* AlN(11-20)/4H SiC(11-20) interface: r²SCAN+rVV10 with dielectric-dependent hybrid r²SCAN band edges (remark: this method missed its lab check) valence offset (film less substrate) -2.40 eV, conduction offset (film less substrate) 0.80 eV
* ZrO2 with a crystalline Ni metal gate, interfacial oxygen 7 nm⁻²: r²SCAN with HSE06 band edges (remark: a learned potential made the glass; doubtful) hole barrier 2.03 eV
* crystalline MoRu on amorphous HfO2 with 7 O/nm² between them: r²SCAN (remark: a learned potential made the glass; this method failed its lab check) effective work function 4.849 eV
* GaSb/InAs0.375P0.625 on InAs(001): HSE06 + SOC electron barrier from the first layer into the second -0.607 eV, hole barrier from the first layer into the second 0.725 eV, computed first layer's gap 0.610 eV, computed second layer's gap 0.728 eV
* ZnPtF6(12-32) with a Sb(01-15) overlayer: r²SCAN+rVV10 (remark: this method failed a lab check: work of separation) work of separation 0.51 J/m²
* Pnma TiSi(110) on Pm-3m YPd3(110): r²SCAN+rVV10 work of separation 3.73 J/m², shortest distance across 2.25 Å, contact potential -0.15 eV
* a-SiO2/largely crystalline HfO2 with a dipole layer of mixed oxide, 50% La plus 50% Mg: r²SCAN with HSE06's opening (remark: a learned potential made the glass) computed slab gap 4.962 eV
* Fm-3m Na2Te(111) on Fm-3m CaF2(111): r²SCAN+rVV10 work of separation 0.25 J/m², shortest distance across 2.28 Å, interface dipole 0.02 eV
* hexagonal C(0001) with an Ir3Ge7(100) overlayer: r²SCAN+rVV10 work of separation 0.32 J/m², shortest distance across 2.33 Å, contact potential 0.33 eV
* LaN(100) with a Ni2Si(001) overlayer: r²SCAN+rVV10 shortest distance across 1.77 Å, interface dipole 2.17 eV
* V3Si/Ge(110): r²SCAN with HSE06 band edges electron barrier 0.56 eV, hole barrier 0.09 eV
* Na3As(10-11) with an Ag2ZnSiS4(010) overlayer: r²SCAN+rVV10 work of separation 0.78 J/m², shortest distance across 2.38 Å, interface dipole 2.34 eV
* TaNi2(001)/rhombohedral BaTiO3(11-20) interface: r²SCAN+rVV10 with HSE06 band edges (remark: this method failed a lab check: a barrier's change between two metals on one substrate) electron barrier 0.31 eV, hole barrier 3.36 eV
* Pnma TiB(101) on Fm-3m Mg2Si(111): r²SCAN+rVV10 (remark: this method failed a lab check: work of separation) work of separation 2.51 J/m²
* Au(110) with a t-ZrO2(100) (distorted by relaxation) overlayer: r²SCAN+rVV10 (remark: this method missed its lab check) electronic permittivity of the film along the normal 5.27
* GaP(110)/HfO2(010) [Pbca] interface: r²SCAN+rVV10 with HSE06 band edges valence offset (film less substrate) 3.49 eV, conduction offset (film less substrate) -0.31 eV